DFT results

Compound, Space group, Case, Theory, Remark, Result
Cu2MgSnTe4, I-4, -, HSE06, -, calculated energy gap 0.71 eV
HgZn2CdSSe3, Cm, -, SevenNet-0 (machine-learned potential), -, K_0 50 GPa
F6InSbV, P3, "biaxial ε_∥ = -1%, (0001) plane", r2SCAN, -, net magnetic moment μ 0.33 Bohr magnetons per atom
SrMo2Si2C, P4/mmm, +3.6% shear strain between [100] and [001], HSE06, -, D(E) averaged from about 0.2 eV below to about 0.2 eV above E_F 0.275 states/eV per atom; strain energy E_s 6.343 meV atom⁻¹; shear stress σ_s 3.462 GPa
CdCuMgSe4Zn, I-4, at p = 4 GPa, r2SCAN, without LO-TO splitting, highest-frequency Γ mode without LO–TO splitting 311 cm⁻¹
ordered Cs0.5K0.5MgSb0.25As0.75, I4mm, "biaxial ε_∥ = +1.5%, (001) plane", PBEsol+D3(BJ), -, atomic volume 28.7 Å³ per atom
KLiNaSb, R3m, -, LDA, -, atomic volume 30.0 Å³ per atom
BeMgSe2, P-4m2, -, MACE-MPA-0 (machine-learned potential), -, single-crystal elastic constant C44 31.10 GPa; Poisson's ratio (Hill) 0.299; longitudinal sound velocity v_l (polycrystalline) 5.111 km/s; S-wave velocity of the polycrystalline material 2.736 km/s; Debye temperature derived from elastic moduli 324.6 K